compound & symmetry & theory & magnetization M [μB/atom] \\
\hline
technetium(III) bromide & C2/c, no. 15 & r2SCAN+rVV10 & 0.50 \\